migration of Ag atoms through the bulk copper lattice by RPBE (remark: the same calculation in r2SCAN missed its lab check) → relative energy of substitutional Ag, referenced to the most stable Ag state there 0.00 eV, energy of substitutional Ag paired with an Cu-site vacancy, relative to the lowest-energy Ag state there 0.88 eV
HfO₂ (hafnium oxide), primary O recoil, monoclinic baddeleyite structure, axes a < b < c, β = 99°, bonded to 3 Hf, 192-atom cell at 0 K, kicked along [-0.48 0.21 1], 46° from pointing at a bonded neighbour, on a line that passes 1.1 Å from the O atom 2.5 Å ahead, one trajectory after a recoil of 88.7 eV by r²SCAN molecular dynamics (remark: the pseudopotentials are a few % off in the closest collision) → E_kin of the PKA at 2.41 fs 83.02 eV, E_kin of the PKA at 3.82 fs 76.31 eV, E_kin of the PKA at 5.65 fs 72.86 eV, E_kin of the PKA at 8.3 fs 60.16 eV, E_kin of the PKA at 12.55 fs 42.72 eV, E_kin of the PKA at 18.33 fs 52.88 eV